First-principles data

Formula	Symmetry	Theory	Result
Nb2VIr	P42/mmc	r2SCAN meta-GGA	modulus of the vanadium nuclear quadrupole coupling e²Qq/h 1.42 MHz; highest zero-field quadrupole resonance frequency of the V nuclei 0.304 MHz
CsPmSnS3	P21/m	r2SCAN+rVV10	energy separation ΔE to the next valence band 0.89 eV
KMg4Mn6O15	Im-3m	r2SCAN+U	ε′(633 nm) 2.7; imaginary permittivity ε″ at 633 nm 0.76
CaCu2Au4	I4/mmm	r2SCAN meta-GGA	modulus of elasticity in shear 23.2 GPa; E-modulus 65.1 GPa; Poisson ratio 0.40; volumetric mass density 12.9 g/cm3; inverse volume compressibility 113 GPa; universal anisotropy 1.5
Hf3IrAl3Si2	P-62m	r2SCAN meta-GGA	NN Ir–Al separation 2.54 Å; NN Al–Si separation 2.55 Å; NN Hf–Ir separation 2.79 Å
KMnVCl6	P312	r2SCAN+U+rVV10	effective DOS N_v (T = 300 K) 1.8e+20 cm⁻³; energy separation to the next valence band of the same spin 0.16 eV; energy separation between the spin-up and spin-down valence-band maxima 1.25 eV
indium(II) telluride (InTe)	P63/mmc	r2SCAN+rVV10	DOS at the Fermi level 0.31 per eV per atom
SrFeP	P4/nmm	r2SCAN meta-GGA	mean Fe spin magnetic moment including the spin polarization it induces 2.24 μ_B